DFT results

At the r²SCAN level, the (100) surface of LaPd2Sb2 (P4/nmm) (9.2 Å film) shows an electron work function of 4.17 eV.
According to GGA-PBEsol, W substituting for Mo (3-fold site) in Hf2Mo2C3 (R3m) (1 in 8) has a density of states within about 0.4 eV of the Fermi energy of 0.431 states/eV per atom.
At the SevenNet-0 (machine-learned potential) level, a (110) slab of Be-Fe-Ni compound BeFeNi2 (P4/mmm, no. 123) (d_slab = 3.6 Å) shows a γ_surf of 1.98 J/m2.
At the LDA level, a neutral sulfur-on-tin antisite (SSn) (next to 4 S and 2 Se) in a sheet of Sn2SeS3 (36-atom supercell) shows a conduction band minimum below the vacuum level of 5.59 eV.